{"compound": "MoNi8", "space_group": "No. 139", "system": "(100) face, film thickness 7.4 Å", "method": "AM05", "workfunction [eV]": 4.49}
{"compound": "AsGa2In2N3", "space_group": "No. 8", "system": "(010) face, film thickness 8.5 Å", "method": "hybrid DFT (HSE06)", "calculated minimum vertical band gap [eV]": 0.870}
{"compound": "ordered Hf0.5Zr1.5N", "space_group": "No. 65", "method": "DFT (r2SCAN)", "cell length a [Å]": 7.592, "lattice constant b [Å]": 7.663, "unit cell dimension c [Å]": 6.579}
{"compound": "Zr3Mn8Ga", "space_group": "P3m1", "method": "hybrid DFT (HSE06)", "remark": "doubtful: the cells may be in different spin or electronic states, so their differences needn't come from the stated change", "largest on-site spin moment [μ_B]": 3.273}
{"compound": "Cu3K2O12Se4", "space_group": "No. 2", "system": "F_O (site 5 of 6), substituted fraction x = 1/24", "method": "DFT (r2SCAN)", "cell length a [Å]": 5.456, "lattice constant b [Å]": 7.391, "unit cell dimension c [Å]": 8.422, "average distance from the impurity site to its closest neighbour [Å]": 1.866, "per-atom volume change ΔV/V_0 [%]": 3.295}
{"compound": "Co2Ni4Pt", "space_group": "No. 44", "system": "(100) face, film thickness 3.8 Å", "method": "DFT-PBEsol", "specific surface energy [J/m2]": 2.62}
{"compound": "IrLi4O5", "space_group": "No. 87", "system": "(110) face, film thickness 9.4 Å", "method": "DFT-PBEsol", "specific surface energy [J/m2]": 0.53}
{"compound": "C2MgMnO6", "space_group": "No. 148", "method": "TASK", "largest on-site spin moment [μ_B]": 4.671}